Simulation summary

Crystal, Symmetry, Case, Functional, Strain component in the direction normal to (0001) [%]
hexagonal Rh6MgP4, #187, +1% equibiaxial strain in (0001), DFT-r2SCAN, -1.203